Computed values

YMgNi (space group Cmcm) was studied in r²SCAN, where its mean absorption of a small sphere in water from 700 to 1350 nm equals 4.4 μm² per μm³ and its mean absorption of a small sphere in water from 400 to 700 nm equals 19.2 μm² per μm³.